{"formula": "Cu2HgSnSeTe3", "sg": "Cm", "case": "bromine-on-selenium substitution (Br_Se), 1 in 4", "xc": "HSE06", "DOS within ~0.4 eV of EF [states/eV per atom]": 0.096}
{"formula": "ordered YIn0.2Al0.8", "sg": "P4/mmm", "xc": "PBEsol", "DOS within ~0.4 eV of EF [states/eV per atom]": 0.458}
{"formula": "Mg4PdAg2", "sg": "R-3m", "xc": "PBEsol", "DOS within ~0.4 eV of EF [states/eV per atom]": 0.326}
{"formula": "Cr4Ga", "sg": "I4/m", "xc": "LDA", "DOS within ~0.4 eV of EF [states/eV per atom]": 0.711}
{"formula": "D022 NbAl3", "sg": "I4/mmm", "xc": "rMS-RPBEl", "DOS within ~0.4 eV of EF [states/eV per atom]": 0.164}
{"formula": "Ag2Nb2SeS5", "sg": "Cm", "xc": "PBEsol", "DOS within ~0.4 eV of EF [states/eV per atom]": 0.139, "E_mix (ref. AgNbSe3 and AgNbS3, both Cmcm) [meV atom⁻¹]": -0.112}
{"formula": "Ca2Pt6Si3", "sg": "P31m", "case": "neutral silicon antisite on the platinum site (Si_Pt) (10-fold site), 33-atom cell", "xc": "HSE06", "DOS within ~0.4 eV of EF [states/eV per atom]": 0.332}
{"formula": "Ca3Pt3Cu", "sg": "Cmcm", "xc": "optPBE-vdW", "DOS within ~0.4 eV of EF [states/eV per atom]": 0.409}
{"formula": "rock-salt InAs", "xc": "HSE06", "DOS within ~0.4 eV of EF [states/eV per atom]": 0.437}
{"formula": "MnAu5Cu2", "sg": "Pbam", "case": "neutral gold antisite on the copper site (Au_Cu), 32-atom cell", "xc": "PBEsol", "DOS within ~0.4 eV of EF [states/eV per atom]": 0.361, "degree of spin polarisation around EF [%]": -22.03, "cell spin magnetic moment [μ_B]": 16.44, "highest spin moment of any atom [μ_B]": 3.920}
{"formula": "Ti6Ga2C", "sg": "P4/mmm", "case": "niobium-on-titanium substitution (Nb_Ti) (12-fold site), 1 in 24", "xc": "HISS", "DOS within ~0.4 eV of EF [states/eV per atom]": 0.604}
{"formula": "ordered Hf0.25Zr0.75TiN", "sg": "Pm", "case": "neutral zirconium self-interstitial (Zr_i), 24-atom cell", "xc": "r2SCAN+rVV10", "remark": "doubtful: the average over energy may be far from the value at the Fermi level itself, and can even change the other way", "DOS within ~0.4 eV of EF [states/eV per atom]": 0.474}
{"formula": "YNi6Ge6", "sg": "P6/mmm", "xc": "r2SCAN", "DOS within ~0.4 eV of EF [states/eV per atom]": 0.501}
{"formula": "ZrTiSn", "sg": "P4/nmm", "case": "tantalum-on-zirconium substitution (Ta_Zr), 1 in 8", "xc": "HSE06", "DOS within ~0.4 eV of EF [states/eV per atom]": 0.676}
{"formula": "rock-salt InSe", "sg": "Fm-3m", "xc": "optB86b-vdW", "DOS within ~0.4 eV of EF [states/eV per atom]": 0.448}
{"formula": "D022 HfGa3", "sg": "I4/mmm", "case": "tin-on-gallium substitution (Sn_Ga) (site 2 of 2), 1 in 27", "xc": "LDA", "DOS within ~0.4 eV of EF [states/eV per atom]": 0.268}
{"formula": "Fe8Pt2NiPd", "sg": "C2/m", "xc": "PBEsol", "DOS within ~0.4 eV of EF [states/eV per atom]": 0.994, "degree of spin polarisation around EF [%]": -30.34, "highest spin moment of any atom [μ_B]": 2.648, "E_mix (ref. Fe4PtNi and Fe4PtPd, both Cmmm) [meV atom⁻¹]": 8.815}
{"formula": "Zr6VSb2", "sg": "P31m", "case": "silicon-on-antimony substitution (Si_Sb), 1 in 6", "xc": "r2SCAN", "DOS within ~0.4 eV of EF [states/eV per atom]": 0.817}
{"formula": "Cd2InVAs4", "sg": "I-4", "case": "tungsten-on-vanadium substitution (W_V), 1 in 4", "xc": "HSE06", "DOS within ~0.4 eV of EF [states/eV per atom]": 0.202}
{"formula": "FeGe2", "sg": "I4/mcm", "case": "rhenium-on-germanium substitution (Re_Ge), 1 in 16", "xc": "optB86b-vdW", "DOS within ~0.4 eV of EF [states/eV per atom]": 0.636, "degree of spin polarisation around EF [%]": -20.49, "cell spin magnetic moment [μ_B]": 10.13, "highest spin moment of any atom [μ_B]": 1.381}
{"formula": "filled skutterudite BaOs4Sb12", "case": "neutral osmium vacancy (V_Os), 34-atom cell", "xc": "SCAN+rVV10", "DOS within ~0.4 eV of EF [states/eV per atom]": 0.438}
{"formula": "Nb2WMo8", "sg": "C2/m", "xc": "SG4", "DOS within ~0.4 eV of EF [states/eV per atom]": 0.535}
{"formula": "Pt3Ti2NiAl9", "sg": "R3", "xc": "WC", "DOS within ~0.4 eV of EF [states/eV per atom]": 0.519}
{"formula": "LaYPd6", "sg": "P4/mmm", "case": "Ta substituting for Y, 1 in 4", "xc": "r2SCAN", "DOS within ~0.4 eV of EF [states/eV per atom]": 0.247}